DFT results

| compound | space group | functional | electron effective mass m* [m₀] |
|---|---|---|---|
| magnesium orthotellurate (Mg$_3$TeO$_6$) | P2$_1$/c, no. 14 | r2SCAN | 0.46 |
| C$_6$H$_6$NBr | P2$_1$/m, no. 11 | r2SCAN+rVV10 | 4.20 |
| Ge3TeSe2 | P21/m | r2SCAN+rVV10 | 0.24 |
| H4 Mg3 O5 | P$\bar{3}$m1, no. 164 | r2SCAN+rVV10 | 0.47 |